SrAg2(CO3)2 (P-3); r2SCAN+rVV10; volume per atom: 14 Å^3/atom
V$_{5}$Al (Cmmm); r²SCAN; volume per atom: 14 Å^3/atom
LaNiP (I4$_{1}$md); r²SCAN; volume per atom: 19 Å^3/atom
BaLaNiNbO$_{6}$ (P1); r2SCAN+U; volume per atom: 13 Å^3/atom
Li$_{2}$Mg$_{3}$Cl$_{8}$ (C2/m); r²SCAN; volume per atom: 21 Å^3/atom
tetragonal RbLi₂NbS₄ (I4̄2m); r2SCAN+rVV10; volume per atom: 24 Å^3/atom
NiGeO3 (Pmma); r2SCAN+U; volume per atom: 11 Å^3/atom
Y$_{3}$Cu$_{2}$Ga$_{7}$ (Cmmm); r²SCAN; volume per atom: 19 Å^3/atom